Computed values

With PBEsol on rescaled r²SCAN geometries, we obtain for a freestanding 3.02-nm-thick (0001)-oriented thin film of MoP [No. 187] (19 atomic layers, both faces Mo-terminated, with 5.5 F atoms/nm² adsorbed in an ordered layer on the top face) (remark: this method missed its lab check on elements' work functions) a (Φ_top + Φ_bottom)/2 of 4.44 eV. Calculations on an adlayer of 1,5-cyclooctadiene on the Rh(100) surface (1.82 nm² cell, cod: 1,5-cyclooctadiene) with rev-vdW-DF2 yield a work function Φ at 0.6 nm⁻² of 4.70 eV, an average net Bader charge on each adsorbate at 0.6 nm^-2 of -0.12 e, a work function Φ at 1.1 nm⁻² of 4.24 eV, an average net Bader charge on each adsorbate at 1.1 nm^-2 of -0.18 e, a work function Φ at 1.7 nm⁻² of 3.81 eV and an average net Bader charge on each adsorbate at 1.7 nm^-2 of -0.25 e. With r²SCAN+rVV10, we obtain for the Au(111) surface carrying 1.1 adsorbed fluorine atoms per nm², with no termination before adsorption (0.87 nm² cell) (remark: this method missed its lab check on level shifts) a vacuum level relative to the Fermi level of 5.55 eV and a work function change relative to the unmodified surface of 0.28 eV. Calculations on an adlayer of CH3 on Al-terminated D023-ZrAl3(110) (1.47 nm² cell) with rev-vdW-DF2 yield a work function Φ at 8.2 nm⁻² of 4.44 eV, an average net Bader charge on each adsorbate at 8.2 nm^-2 of -0.71 e, a work function Φ at 9.5 nm⁻² of 4.45 eV and an average net Bader charge on each adsorbate at 9.5 nm^-2 of -0.71 e. With rev-vdW-DF2, we obtain for CH3O* on Co/Si-terminated CoSi2(110) (1.21 nm² cell) a work function Φ at 0.8 nm⁻² of 4.55 eV, an average net Bader charge on each adsorbate at 0.8 nm^-2 of -0.88 e, a work function Φ at 3.3 nm⁻² of 3.35 eV, an average net Bader charge on each adsorbate at 3.3 nm^-2 of -0.89 e, a work function Φ at 4.9 nm⁻² of 2.94 eV and an average net Bader charge on each adsorbate at 4.9 nm^-2 of -0.87 e. Calculations on a free-standing wire, 0.97 nm across and running along [0001], of Pd2Al3 [No. 164] (24 atoms per repeat, as Al14Pd10) with PBEsol on rescaled r²SCAN geometries (remark: this method missed its lab check on elements' work functions) yield a workfunction ϕ of 4.52 eV.